Simulation summary

According to PBEsol on r2SCAN geometries, Fe migration by the vacancy mechanism in Ti2CN in I41/amd (an ordered alloy, on Ti's site, paired with a vacancy of Ti) (remark: the same calculation in r2SCAN missed its lab check; diffusion in real samples may be far faster) has an equilibrium-vacancy diffusion activation energy with μ_Ti set to bulk Ti of 9.54 eV.

At the optB86b-vdW on r2SCAN geometries level, W diffusion via vacancies in hexagonal NTa in P6̄2m, No. 189 (Ta sublattice, paired with V_Ta, rich limits at the elemental references or the onset of spontaneous vacancy formation, other compounds not considered) (remark: the same calculation in r2SCAN missed its lab check; may not be converged with the cell's size; a lower path may be missing; diffusion in real samples may be far faster) shows an activation energy of diffusion with equilibrium vacancies, Ta-rich of 6.75 eV and an activation energy of diffusion with equilibrium vacancies, N-rich of 4.07 eV.

At the RPBE on r2SCAN geometries level, Ir diffusion via vacancies in hexagonal Si₃Ti₅ in P6₃/mcm, No. 193 (Ti sublattice, paired with V_Ti, rich limits at the elemental references or the onset of spontaneous vacancy formation, other compounds not considered) (remark: the same calculation in r2SCAN missed its lab check; diffusion in real samples may be far faster) shows an activation energy of diffusion with equilibrium vacancies, Ti-rich of 5.14 eV and an activation energy of diffusion with equilibrium vacancies, Si-rich of 3.94 eV.

At the DFT-r2SCAN level, Rh diffusion via vacancies in cubic Ir in Fm3̄m, No. 225 (Ir-site substitutional–vacancy pair, vacancy also on the Ir site) (remark: this method missed its lab check on differences between solutes) shows a Q with thermal equilibrium vacancies of 4.30 eV and an activation energy of diffusion at a fixed vacancy concentration of 2.65 eV.

According to DFT-r2SCAN, Re migration by the vacancy mechanism in NiAl in Pm-3m (on Ni's site, paired with a vacancy of Ni, rich limits set by the pure elements or spontaneous vacancies, ignoring other compounds) (remark: this method missed its lab check; diffusion in real samples may be far faster) has an activation energy of diffusion with equilibrium vacancies, Ni-rich of 4.66 eV and an activation energy of diffusion with equilibrium vacancies, Al-rich of 3.60 eV.

At the DFT-r2SCAN level, W diffusion via vacancies in hexagonal AlCTi₂ in P6₃/mmc, No. 194 (starting from W_Al + V_Al, lowest-energy pair with W moved to the Ti site) (remark: this method missed its lab check; diffusion in real samples may be far faster) shows an equilibrium-vacancy diffusion activation energy with μ_Al set to bulk Al of 3.85 eV.

According to RPBE on r2SCAN geometries, W migration by the vacancy mechanism in TiAl3 in I4/mmm (starting from W on Al's site and a vacancy of Al, whose lowest pair has W moved to Ti's site, rich limits set by the pure elements or spontaneous vacancies, ignoring other compounds) (remark: the same calculation in r2SCAN missed its lab check; a lower, disordered structure isn't counted; an upper bound; diffusion in real samples may be far faster) has an activation energy of diffusion with equilibrium vacancies, Ti-rich of 2.59 eV and an activation energy of diffusion with equilibrium vacancies, Al-rich of 3.11 eV.

At the optB86b-vdW on r2SCAN geometries level, Zr diffusion via vacancies in trigonal NNb₂ in P3̄1m, No. 162 (Nb sublattice, paired with V_Nb, rich limits at the elemental references or the onset of spontaneous vacancy formation, other compounds not considered) (remark: the same calculation in r2SCAN missed its lab check; diffusion in real samples may be far faster) shows an activation energy of diffusion with equilibrium vacancies, Nb-rich of 6.16 eV and an activation energy of diffusion with equilibrium vacancies, N-rich of 4.58 eV.

According to DFT-r2SCAN, Ta migration by the vacancy mechanism in RuSi in Pm-3m (on Si's site, paired with a vacancy of Si, rich limits set by the pure elements or spontaneous vacancies, ignoring other compounds) (remark: this method missed its lab check; may not be converged with the cell's size; diffusion in real samples may be far faster) has an activation energy of diffusion with equilibrium vacancies, Ru-rich of 4.33 eV and an activation energy of diffusion with equilibrium vacancies, Si-rich of 4.60 eV.

At the RPBE on r2SCAN geometries level, Sb diffusion via vacancies in hexagonal C₂SiTi₃ in P6₃/mmc, No. 194 (Si-site substitutional–vacancy pair, vacancy also on the Si site) (remark: the same calculation in r2SCAN missed its lab check; diffusion in real samples may be far faster) shows an equilibrium-vacancy diffusion activation energy with μ_Si set to bulk Si of 2.58 eV.

At the DFT-r2SCAN level, Sn diffusion via vacancies in cubic AlRh in Pm3̄m, No. 221 (Al sublattice, paired with V_Al, rich limits at the elemental references or the onset of spontaneous vacancy formation, other compounds not considered) (remark: this method missed its lab check; diffusion in real samples may be far faster) shows an activation energy of diffusion with equilibrium vacancies, Rh-rich of 1.93 eV and an activation energy of diffusion with equilibrium vacancies, Al-rich of 3.71 eV.

At the DFT-r2SCAN level, Sb diffusion via vacancies in cubic CNb in Fm3̄m, No. 225 (Nb sublattice, paired with V_Nb, rich limits at the elemental references or the onset of spontaneous vacancy formation, other compounds not considered) (remark: this method missed its lab check; diffusion in real samples may be far faster) shows an activation energy of diffusion with equilibrium vacancies, Nb-rich of 7.74 eV and an activation energy of diffusion with equilibrium vacancies, C-rich of 7.68 eV.